We ran r2SCAN on r2SCAN+rVV10 geometries on the adsorbed product of the step O-H* + WF6 → O-WF5* + HF on α-cristobalite SiO2(101) with 4.9 Q³ silanols/nm² (adsorption density 0.61 nm⁻²) (remark: the product may have lower forms) and found that its vacuum level with the adsorbate relative to that of the adsorbate-free surface is 0.22 eV.